Relaxed structures from a DFT study of the reaction AlCH3(g) + H* → AlH(CH3)* (insertion in a surface bond) at a surface Ga atom on H-covered GaN(0001)

They can include metastable forms and reference structures, such as a clean host or a free molecule. Learned potentials proposed many of the starting structures, and made any amorphous part.

A slab (AlB3CF9Ga48H21N48), relaxed in r2SCAN+rVV10 with the first 45 atoms held:
131
Lattice="11.0051 0 0 -5.5026 9.5307 0 0 0 27.5" pbc="T T F"
F 3.091 1.156 6
F 8.459 2.099 6
F -0.544 3.099 6
F -2.412 4.332 6
F 2.956 5.276 6
F 4.958 6.276 6
F 3.091 7.509 6
F -2.546 8.453 6
F -0.544 9.453 6
B 3.668 0 6.457
B -1.834 3.177 6.457
B 3.668 6.354 6.457
H 9.171 0 6.987
H 0.917 1.588 6.987
H 6.42 1.588 6.987
H 3.668 3.177 6.987
H 0.917 4.765 6.987
H 6.42 4.765 6.987
H -1.834 6.354 6.987
H -4.585 7.942 6.987
H 0.917 7.942 6.987
N 3.668 0 7.997
N 9.171 0 7.997
N 0.917 1.588 7.997
N 6.42 1.588 7.997
N -1.834 3.177 7.997
N 3.668 3.177 7.997
N 0.917 4.765 7.997
N 6.42 4.765 7.997
N -1.834 6.354 7.997
N 3.668 6.354 7.997
N -4.585 7.942 7.997
N 0.917 7.942 7.997
Ga 1.834 0 8.635
Ga 7.337 0 8.635
Ga -0.917 1.588 8.635
Ga 4.586 1.588 8.635
Ga 1.834 3.177 8.635
Ga 7.337 3.177 8.635
Ga -0.917 4.765 8.635
Ga 4.585 4.765 8.635
Ga -3.668 6.354 8.635
Ga 1.834 6.354 8.635
Ga -0.917 7.942 8.635
Ga 4.585 7.942 8.635
N 1.828 0 10.576
N 7.334 0 10.569
N 4.592 1.597 10.571
N 10.086 1.586 10.58
N 1.838 3.18 10.565
N 7.332 3.175 10.583
N -0.916 4.77 10.584
N 4.587 4.761 10.584
N -3.665 6.351 10.565
N 1.829 6.356 10.583
N -0.91 7.934 10.571
N 4.583 7.945 10.58
Ga 3.679 0 11.205
Ga 9.166 0 11.227
Ga 0.916 1.594 11.215
Ga 6.415 1.586 11.238
Ga 3.672 3.17 11.233
Ga 9.168 3.179 11.227
Ga 0.918 4.765 11.226
Ga 6.421 4.765 11.226
Ga -1.831 6.361 11.233
Ga 3.666 6.352 11.227
Ga 0.913 7.945 11.238
Ga 6.419 7.937 11.215
N 3.685 0 13.136
N 0.919 1.604 13.148
N 6.421 7.927 13.148
N 9.165 0 13.171
N 6.414 1.578 13.174
N 3.668 3.164 13.17
N 9.168 3.179 13.199
N 0.921 4.763 13.165
N 6.423 4.768 13.165
N -1.835 6.367 13.17
N 3.666 6.352 13.199
N 0.911 7.952 13.174
Ga 1.852 0 13.742
Ga -0.901 1.567 13.792
Ga 1.842 3.181 13.836
Ga 7.299 3.169 13.809
Ga 4.599 4.731 13.805
Ga -0.904 4.8 13.805
Ga -3.661 6.35 13.836
Ga 1.797 6.362 13.809
Ga 4.601 7.964 13.792
Ga 7.33 0 13.862
Ga 4.58 1.571 13.857
Ga -0.922 7.96 13.857
N 1.824 0 15.63
N 7.345 0 15.778
N -0.909 1.574 15.784
N 4.588 1.578 15.779
N 1.837 3.175 15.768
N 7.31 3.183 15.773
N 4.599 4.738 15.768
N -0.904 4.793 15.768
N 1.808 6.347 15.773
N -3.665 6.356 15.768
N -0.914 7.953 15.779
N 4.594 7.956 15.784
Ga -1.841 3.193 16.04
Ga 3.661 6.338 16.04
Ga 0.959 1.562 16.328
Ga -4.544 7.968 16.328
Ga 3.658 0 16.521
Ga 9.133 0 16.531
Ga 6.405 1.565 16.52
Ga 3.67 3.142 16.512
Ga 0.926 4.742 16.522
Ga 6.429 4.788 16.522
Ga -1.832 6.389 16.512
Ga 0.903 7.965 16.52
H 1.119 1.289 17.981
H -4.383 8.24 17.981
H 9.235 0 18.081
H 6.443 1.604 18.071
H 3.637 3.179 18.068
H 0.903 4.723 18.073
H 6.406 4.807 18.073
H -1.866 6.352 18.068
H 0.941 7.926 18.071
Al 2.281 0.001 18.585
C 2.079 0.002 20.517
H -4.472 9.495 20.818
H 2.522 0.904 20.946
H -2.913 8.672 20.955
